DFT results

| Formula | Space group | Theory | Density of states effective mass of holes [m_0] | Effective density of states in the valence band at room temperature [per cm³] | Energy separation between the two highest valence bands [eV] |
|---|---|---|---|---|---|
| orthorhombic As2SO6 | P2_12_12, #18 | r²SCAN+rVV10 | 1.9 | 6.8e+19 | 0.00 |